crystal; symmetry; system; functional; result
Ga₄ScAlAs₆; Cm; neutral hydrogen interstitial defect (Hᵢ), 36-atom cell; GGA-PBE; maximum atomic displacement in the host lattice 0.357 Å
ordered Sn₀.₂Ge₀.₈; Cm; neutral tin-site vacancy (V_Sn), 30-atom cell, Ge-rich; GGA-PBEsol; formation enthalpy 2.44 eV
Cs₂PtC₂; P-3m1; -; HSE; "calculated largest energy gap near the Fermi level 1.953 eV; calculated E_LUMO − E_HOMO 1.953 eV"
HfZrTi₂O₈; P1; -; GGA-PBEsol; energy relative to the composition-weighted average of ZrTiO₄ and HfTiO₄ in their Pc forms 0.088 meV atom⁻¹